Simulation summary

| Crystal | System | Method | Remark | Stable charge with the Fermi level at the VBM of Si0.5Ge0.5 [e] | Stable charge with the Fermi level at the CBM of Si0.5Ge0.5 [e] |
|---|---|---|---|---|---|
| Si vacancy near the interface of pseudomorphic Si0.5Ge0.5 on Si(001) | in the silicon, 3.4 Å away from interface 1 | r2SCAN | one site in one model; shallow levels aren't counted; the defect moves or rebonds away from this site | 0.00 | -2 |